First-principles data

Bi2SbTe4 (Imma, orthorhombic) by r2SCAN meta-GGA (remark: doubtful: the k-mesh, or the interpolation on it, may be too coarse) => a-axis lattice constant 8.868 Å, b-axis lattice constant 12.41 Å, lattice parameter c 9.016 Å
Hf2ZrSnSe8 (hafnium zirconium tin selenide) (P2/m, monoclinic), neutral V_Se (site 4 of 4), 24-atom cell, from the pure elements by r²SCAN+D3(BJ) => ΔEf 4.18 eV
chalcopyrite copper aluminum disulfide, Te_Al, 1 in 8 by r2SCAN meta-GGA => energy of substitution 5.12 eV
copper niobate (CuNb2O6) (P-1, triclinic), (100) slab, 14.6 Å film by GGA-PBEsol (remark: not the ground state) => ionization potential (IP) 5.67 eV